First-principles data

[r²SCAN+rVV10//rev-vdW-DF2] CH3 adsorbed on Ru(10-15) precovered with 0.6 cymene per nm², 1.69 nm² cell, cymene: p-cymene (remark: the same calculation in rev-vdW-DF2 missed its lab check on clean surfaces; the search may have missed a lower arrangement of the layer; the clean surface's cell may differ in width): change in adsorption energy relative to the clean surface (positive = weaker binding) = 0.03 eV
[RPBE//rev-vdW-DF2] Rh(EtCp)(cod) adsorbed on Rh(211) precovered with 7.9 O per nm², 1.78 nm² cell, cod: 1,5-cyclooctadiene (remark: the same calculation in rev-vdW-DF2 missed its lab check on clean surfaces; an adsorbate's ring lies on the surface, and has nearly left its metal; an adsorbed state may be short-lived; the clean surface was searched harder than the layer; it binds differently on the clean surface): change in adsorption energy relative to the clean surface (positive = weaker binding) = -0.11 eV
[RPBE//rev-vdW-DF2] MoO2F2(ads) on Si-precovered Mo(110) with an Si areal density of 10.7 × 10^14 cm⁻², surface cell area 1.12 nm² (remark: the same calculation in rev-vdW-DF2 missed its lab check on clean surfaces; the surface itself rearranges; an adsorbed state may be short-lived; it may split as it lands): change in adsorption energy relative to the clean surface (positive = weaker binding) = 1.38 eV
[rev-vdW-DF2] SiI3OCH3* on NbSi2(10-12) (Si-terminated) with 11.7 O per nm² pre-adsorbed, surface cell area 1.53 nm² (remark: this method missed its lab check on clean surfaces; the surface itself rearranges; the layer has a lower arrangement that the search missed; may include a further rebuilding of the surface; it binds differently on the clean surface): change in adsorption energy relative to the clean surface (positive = weaker binding) = 0.00 eV